Simulation summary

We ran SG4 on AlSc6N7 (space group R-3m) and found that its E_f is -1.85 eV/atom.
We ran r²SCAN+D3(BJ) on Sc8As3PSe4 (space group R-3m) (remark: doubtful: it includes the strain energy of another functional's geometry) and found that its E_f is -1.84 eV/atom.